{"compound": "amorphous SiO2 with 4.1 Si-CH3 per nm²", "system": "F atom (bonded to Si of the surface) of reacted BF3 (split into CH3BF2 (with CH3 from the slab, with no bond to the surface) and F (on Si)), coverage 0.69 per nm²", "method": "r2SCAN+rVV10", "remark": "one small patch, and a learned potential made the glass; other products may be lower", "length of the F-Si bond to the substrate [Å]": 1.59, "vertical offset Δz from the highest non-H atom of the pre-adsorption surface [Å]": -0.9}
{"compound": "diamond cubic Si", "space_group": "Fd-3m", "system": "fluorine-aluminum pair (F_{i}–Al_{Si}), charge 0, C1 symmetry", "method": "RPBE at r2SCAN's lattice", "F–Si bond length at the defect (64-site supercell, single k-point) [Å]": 1.719, "Al–F bond length at the defect (64-site supercell, single k-point) [Å]": 1.822}